Simulation summary

When the ligand transfer F* + Sn(acac)2 → acac* + SnF(acac), which hands acac to a top Zr atom (originally bonded to 5 F and 3 O) on fluorinated monoclinic ZrO2(-111), with 18.0 F per nm² (1.33 nm² cell) is calculated with RPBE//r2SCAN+rVV10 (remark: not checked against measurements; the starting site has a lower form; the surface is metastable, as it has a lower form), the adsorption energy of the reactant in the initial state, negative when bound is 0.79 eV, the ΔE_rxn (separated reactants → separated products) is 0.20 eV, the ΔE_rxn (separated reactants → adsorbed products, before desorption) is -0.80 eV and the product desorption energy is 1.00 eV. When the reaction O-Hf(NEtMe)3* + H2O2 → O-Hf(NEtMe)2(OOH)* + HNEtMe (co-reactant's ligand exchange; following O-H* + Hf(NEtMe)4 → O-Hf(NEtMe)3* + HNEtMe; the grafted Hf is bonded to one O and one OH of the surface) on hydroxylated α-cristobalite SiO₂(101) with 4.9 single silanols per nm² (cell cross-section 1.63 nm² parallel to the surface) is calculated with HSE06-D3(BJ)//r2SCAN+rVV10 (remark: not checked against measurements), the ΔE_ads before reaction (negative if bound) is -0.76 eV, the ΔE_rxn from the separated reactants to the separated products is -0.55 eV, the E_rxn at the most stable site found (separated products vs. separated reactants) is -0.91 eV, the ΔE_rxn from the separated reactants to the adsorbed products, prior to desorption is -1.16 eV and the desorption energy of the gaseous product is 0.61 eV. When the reaction O-H* + HfCl4 → O-HfCl3* + HCl (first ligand exchange) on amorphous InGaZnO4 with 6.9 OH per nm² (1.16 nm² cell) is calculated with RPBE//r2SCAN+rVV10 (remark: not checked against measurements; a more strongly bound state lies off this path; one patch of a glass that a learned potential made), the ΔE_ads before reaction (negative if bound) is -0.83 eV. When the etch step COF2(g) → COF (on 1 Hf and 1 O) + F (on 1 Hf) (COF2 breaking its C-F bond) on pristine monoclinic HfO₂(1̄11) (simulation cell with a 1.31 nm² cross-section parallel to the surface) is calculated with ωB97M-V//r2SCAN+rVV10 (remark: not checked against measurements), the adsorption energy of the reactant in the initial state, negative when bound is -0.84 eV and the ΔE from the separated reactants to the product is -3.14 eV. When the etch step (*N)2SiF2 + H(g) → (*N)SiF2• + *NH (H• breaking the Si-N back bond, from the N side; once the site has reacted with 1 HF; the site also has a dative bond to *NH2) on β-Si3N4(0001) with 6.0 NH2 and 6.0 NH per nm² (1.50 nm² cell) is calculated with HSE06-D3(BJ)//r2SCAN+rVV10 (remark: not checked against measurements), the adsorption energy of the reactant in the initial state, negative when bound is 0.07 eV and the reaction energy from the separated reactants to the product, at the best site found is -0.33 eV. When the reaction SiH4(g) + H* → SiH3* + H2(g) (exchange with a surface group; the molecule's H atom bonds to the surface group's H atom, and the rest of the molecule stays on the surface) at a surface N atom on H-covered GaN(000-1) (H on three top atoms in four, 1.05 nm² cell) is calculated with r2SCAN+rVV10 (remark: not checked against measurements), the ΔE_ads before reaction (negative if bound) is -0.43 eV, the ΔE_rxn from the separated reactants to the separated products is -0.30 eV, the ΔE_rxn from the separated reactants to the adsorbed products, prior to desorption is -0.40 eV and the desorption energy of the gaseous product is 0.10 eV. When the reaction O-H* + BCl3 → O-BCl2* + HCl (first ligand exchange) on Ge(100)-(2×1) with one OH and one H per dimer, all OH on the same side of the dimer row (cell cross-section 1.28 nm² parallel to the surface) is calculated with ωB97M-V//r2SCAN+rVV10 (remark: not checked against measurements), the ΔE_ads before reaction (negative if bound) is -1.57 eV, the ΔE_rxn from the separated reactants to the separated products is -0.89 eV, the ΔE_rxn from the separated reactants to the adsorbed products, prior to desorption is -1.16 eV and the desorption energy of the gaseous product is 0.27 eV. We ran HSE06-D3(BJ)//r2SCAN+rVV10 on the reaction AsH3(g) → AsH2* + H* (dissociative adsorption) at the two atoms of one dimer (bare Si and bare Si) on bare Si(001)-2×1 surface with one C atom buried just below the reaction site (cell cross-section 2.36 nm² parallel to the surface) (remark: not checked against measurements) and found that its ΔE_ads before reaction (negative if bound) is -1.05 eV and its ΔE_rxn from the separated reactants to the product is -2.82 eV. When the reaction SiHCl(g) → SiHCl* (addition to dangling bonds; the Si atom bridges the two sites) at the two atoms of one dimer (bare Si and bare Si) on otherwise H-passivated Si(001)-2×1 surface (cell cross-section 2.36 nm² parallel to the surface) is calculated with RPBE//r2SCAN+rVV10 (remark: not checked against measurements; one of the step's bonds has already formed), the ΔE_ads before reaction (negative if bound) is -1.24 eV. We ran HSE06-D3(BJ)//r2SCAN+rVV10 on the ligand transfer F* + Si(CH3)4 → CH3* + SiF(CH3)3, which hands CH3 to a top Al atom (originally bonded to 6 F) on 6-fold site of α-AlF₃(011̄2) (simulation cell with a 1.92 nm² cross-section parallel to the surface) (remark: not checked against measurements) and found that its adsorption energy of the reactant in the initial state, negative when bound is -0.89 eV, its ΔE_rxn (separated reactants → adsorbed products, before desorption) is 0.33 eV and its reaction energy ΔE = E(separated products) − E(separated reactants), lowest-energy surface structure found is 0.44 eV. We ran rev-vdW-DF2//r2SCAN+rVV10 on the reaction SiMe3(NMe2) → SiMe3* + NMe2* (dissociative adsorption) on bare Au(111) surface (cell cross-section 1.16 nm² parallel to the surface) (remark: not checked against measurements) and found that its ΔE_ads before reaction (negative if bound) is -0.76 eV and its reaction energy at the most stable site found, from separated reactants to product is 0.38 eV. When the reaction Si2H6(g) → SiH3* + SiH3* (dissociative adsorption; SiH3 goes to the P atom and SiH3 to the Si atom) at the two atoms of one dimer (bare Si and bare P) on otherwise H-passivated Si(001)-2×1 surface (cell cross-section 2.36 nm² parallel to the surface) is calculated with HSE06-D3(BJ)//r2SCAN+rVV10 with a CCSD(T) cluster correction (remark: not checked against measurements), the ΔE_ads before reaction (negative if bound) is -0.53 eV. When the reaction O-H* + Sn(NMe2)4 → O-Sn(NMe2)3* + HNMe2 (first ligand exchange) on hydroxylated rutile SnO₂(110) with 4.7 terminal OH and 4.7 bridging OH per nm² (cell cross-section 1.29 nm² parallel to the surface) is calculated with rev-vdW-DF2//r2SCAN+rVV10 (remark: not checked against measurements; sensitive to the slab's thickness), the ΔE_ads before reaction (negative if bound) is -0.81 eV. When the reaction O-Hf(C5H5)(NMe2)2* + H2O → O-Hf(C5H5)(NMe2)(OH)* + HNMe2 (co-reactant's ligand exchange; following O-H* + HfCp(NMe2)3 → O-Hf(C5H5)(NMe2)2* + HNMe2; the grafted Hf is bonded to one O and one OH of the surface) on hydroxylated (0001) slab of hexagonal La₂O₃ bearing 10.0 OH per square nanometer of surface (cell cross-section 1.20 nm² parallel to the surface) is calculated with rev-vdW-DF2//r2SCAN+rVV10 (remark: not checked against measurements), the ΔE_ads before reaction (negative if bound) is -0.72 eV and the ΔE_rxn from the separated reactants to the adsorbed products, prior to desorption is -0.51 eV. We ran HSE06-D3(BJ)//r2SCAN+rVV10 on the reaction BH3(g) → BH2* + H* (dissociative adsorption; BH2 goes to the Sn atom and H to the Ge atom) at the two atoms of one dimer (bare Ge and bare Sn) on 2×1 reconstruction of the clean Ge(001) surface (cell cross-section 2.56 nm² parallel to the surface) (remark: not checked against measurements; the adsorbed state is at another site) and found that its ΔE_ads before reaction (negative if bound) is -1.45 eV. When the reaction Mg(C5H5)2(g) → MgC5H5* + C5H5* (dissociative adsorption; MgC5H5 goes to the Ga atom and C5H5 to the P atom) at two top atoms that surface each other across a trough (bare Ga and bare P) on adsorbate-free GaP(110) (cell cross-section 1.25 nm² parallel to the surface) is calculated with ωB97M-V//r2SCAN+rVV10 (remark: not checked against measurements), the ΔE_ads before reaction (negative if bound) is -1.10 eV and the ΔE_rxn from the separated reactants to the product is -0.17 eV.